Simulation summary

[HISS] monoclinic HfO2, zirconium at the hafnium position next to the hydrogen interstitial, spin-polarized, total moment 1 μB at charge state 0 and 0 μB at charge state -1, not the lowest-energy structure but a metastable one at charge state 0 (remark: one charge is never the lowest (negative U)): mass-weighted displacement ΔQ between the charge states (0/-1) = 3.25 amu^½ Å, largest displacement of an atom between the charge states (0/-1) = 0.62 Å